1. PrAlSn (space group I41md), ε_biax = +1.5% in the (001) plane: SevenNet-0 (machine-learned potential) average volume per atom 26.6 A^3/atom